According to transition-state theory on RPBE//r2SCAN+rVV10, the etch step (*Ge)2GeBr2 + HBr(g) → (*Ge)GeBr3 + *GeH (HBr breaking the Ge-Ge back bond; once the site has reacted with 1 HBr) on Ge(111), with one H on each top Ge atom (1.25 nm² cell) (remark: r2SCAN+rVV10 missed its lab check on barriers) has a log10 of the forward rate per vacant site (s⁻¹) from the gas at a reactant partial pressure of 1 Torr and 25 °C of -27.9, a log10 of the forward rate per vacant site (s⁻¹) from the gas at a reactant partial pressure of 1 Torr and 250 °C of -14.5 and a log10 of the forward rate per vacant site (s⁻¹) from the gas at a reactant partial pressure of 1 Torr and 600 °C of -7.2.
At the r²SCAN level, Mo at the coincidence interface of Ru(0001) with N-terminated wurtzite AlN(000-1) (substituting for Ru 1.0 Å from the interface plane, one solute atom per 0.76 nm², matched at 4:3 surface cells, rotated by 30°, AlN strained by 0.5% and 0.5%) (remark: not checked against measurements; an idealized interface, with no sites tried inside the AlN) shows a dopant or impurity segregation energy, bulk Ru substitutional site as zero (negative if trapped) of -0.16 eV.
According to optB86b-vdW on r2SCAN geometries, vacancy-mediated Hf diffusion in gold (Au) [Fm-3m] (substituting for Au, as a complex with a vacant Au site) (remark: the same calculation in r2SCAN missed its lab check on differences between solutes) has an intrinsic diffusion activation energy (equilibrium vacancies) of 2.02 eV and an Ea for diffusion at constant cv of 1.41 eV.
At the r2SCAN+rVV10//rev-vdW-DF2 level, the reaction Ir(EtCp)(cod)* + H* → Ir(cod)* + EtCpH* on Ir(211) (EtCpH: 1-ethylcyclopentadiene, cod: 1,5-cyclooctadiene) (remark: this method puts whole depositions too far uphill; an adsorbate's ring lies on the surface, and has nearly left its metal) shows an energy change of the surface reaction, each species adsorbed on its own of -1.30 eV.
At the harmonic transition-state theory on r2SCAN+rVV10//rev-vdW-DF2 level, the reaction CH3CHCHC(CH3)O* → CH3CCHC(CH3)O* + H* on Al/Cu-terminated θ-CuAl2(101) (remark: the same calculation in rev-vdW-DF2 missed its lab check on barriers) shows a log10 of the forward rate coefficient in s⁻¹ at 200 °C of 1.4, a log10 of the forward rate coefficient in s⁻¹ at 300 °C of 3.5, a log10 of the forward rate coefficient in s⁻¹ at 400 °C of 5.0 and a base-10 logarithm of the reactive sticking coefficient at 300 °C of 0.0.
At the r2SCAN+rVV10 level, the reaction P=O + HCl → P(Cl)-OH of one molecule with one P=O bond in BPSG (Si28B6P4O75 model, Si:B:P = 14:3:2) (a 1.45-Å double bond chosen so that both the transition state and the product are low in energy, with 4 O on the attacked P and 1 P on the double-bonded O) (remark: not checked against measurements; the glass is a bond-switching model) shows an E(pre-reaction complex) − E(empty glass) − E(free molecule) of -0.61 eV.
According to HSE06 on r2SCAN geometries, an In atom (neighbours O at 2.10, 2.14, 2.15, 2.19 and 2.28 Å; nearest metal Zn at 2.96 Å; 5.27 Å from the defect) at an O vacancy holding one H (charge 0; as H on metal; the missing O was bonded to 3 In and 1 Zn; nearest metals Zn at 1.8 Å, In at 2.2 Å, In at 2.4 Å, In at 2.6 Å and Zn at 3.0 Å) in InGaZnO4 in the amorphous phase (remark: not checked against measurements; a learned potential made the glass; it may ionize in a larger cell; this method's Ga and In couplings were 30 to 70% too small in two measured radicals; the isotropic part lacks core polarization; this form is never the stable one in HSE06) has an isotropic ¹¹⁵In HFCC of 78.0 MHz, a smallest-magnitude principal value of the ¹¹⁵In hyperfine tensor of 77.0 MHz, a ¹¹⁵In hyperfine interaction along the principal axis of second-strongest coupling of 77.0 MHz and a ¹¹⁵In A-tensor principal value (largest by absolute value) of 80.0 MHz.
According to HSE, a Ti dopant on a Mg site complexed with a B dopant on a Mg site in magnesium oxide (MgO) (charge +2, spin 1/2, about C1 symmetry, nucleus: B with 3 O at 1.40 Å and 3 Mg at 2.43 Å, part of the defect, 3.67 Å from the atom with the most spin) has a nuclear quadrupole coupling constant of ¹¹B of 3.53 MHz, a ηQ of 0.01 and a spin-up minus spin-down electron count in the atom's Voronoi cell of 0.000 electrons.
At the rev-vdW-DF2//r2SCAN+rVV10 level, the reaction Hf* + 4 F* + 4 CH3SH(g) → Hf vacancy + Hf(SCH3)4(g) + 4 HF(g) at a top Hf atom (originally bonded to 6 F) on HfF4 (100) surface (1.52 nm² surface cell) (remark: r2SCAN+rVV10 missed its lab check on which materials etch) shows a ΔE_rxn per atom removed (overall reaction) of 6.27 eV.
At the r2SCAN + one-dimensional multiphonon theory with HSE06 coupling level, an Ir dopant on a Ga site in β-gallium oxide (6-fold O-coordinated Ga site, mean distance 2.00 Å, total magnetic moment 2 μB for q = +2 and 1 μB for q = +1) (remark: the host also self-traps holes; other routes probably dominate; the repulsion is overstated; such values missed their lab check badly, and real capture can be far faster) shows a hole capture cross-section σp at 300 K via direct multiphonon emission, defect charge q = +1 before capture of 1.4e-22 cm².
At the HSE level, a Sc dopant on a Hf site complexed with a C dopant on an O site in m-hafnium oxide (charge state +1, S = 1, O site with 3 Hf neighbors at 2.08 Å on average, approximate C1 symmetry) (remark: such values missed their lab check; the ground state is unsure; not corrected for spin contamination) shows an axial ZFS DSS from the spin-spin interaction alone of 16428 MHz and an unsigned ZFS E value (electron spin dipolar term only) of 168 MHz.
According to ωB97M-V//ωB97X-D3(BJ), the gas-phase dissociation As(NH2)(NHtBu)2⁺ → As(NH2)(NHtBu) + NHtBu⁺ (rearranged) (remark: not checked against measurements) has a D(0 K) of 0.32 eV.